First-principles data

When Ba2CsSiO4F (I4/mcm) is calculated with r2SCAN, of the electrons alone, at long wavelengths, the birefringence is 0.020 and the refractive index n is 1.775.

When CaScB3O7 (P21) is calculated with r2SCAN, of the electrons alone, at long wavelengths, the birefringence is 0.039 and the refractive index n is 1.862.

We ran r2SCANh, of the electrons alone, at long wavelengths on Ti7La4Pb4O24 (P-3) and found that its birefringence is 0.142 and its refractive index n is 2.418.

When PTeI (R3m) is calculated with HSE06+D3, of the electrons alone, at long wavelengths, the birefringence is 1.476 and the refractive index n is 4.191.

We ran r2SCAN, of the electrons alone, at long wavelengths on NaInSe2 (R-3m) and found that its birefringence is 0.393 and its refractive index n is 2.545.

When Ca2Mg2CN4 (P6_3/mmc) is calculated with HSE06, of the electrons alone, at long wavelengths, the birefringence is 0.219 and the refractive index n is 2.025.

We ran r2SCAN, of the electrons alone, at long wavelengths on Ag2Cr3Hf4Si3O24 (R32) and found that its birefringence is 0.056 and its refractive index n is 1.939.

We ran r2SCAN, of the electrons alone, at long wavelengths on Be2GaO5B (Imma) and found that its birefringence is 0.071 and its refractive index n is 1.799.

We ran r2SCAN, of the electrons alone, at long wavelengths on Ta2Sc2SrBa3O12 (Pn-3m) and found that its birefringence is 0.000 and its refractive index n is 2.118.

We ran r2SCANh, of the electrons alone, at long wavelengths on Ga18CdP18S (P1) and found that its birefringence is 0.003 and its refractive index n is 2.969.

When CaZn2Si4As6 (P3) is calculated with r2SCAN, of the electrons alone, at long wavelengths, the birefringence is 0.515 and the refractive index n is 3.379.

When Rb3As4OCl6F7 (P1) is calculated with HSE06, of the electrons alone, at long wavelengths, the birefringence is 0.233 and the refractive index n is 1.520.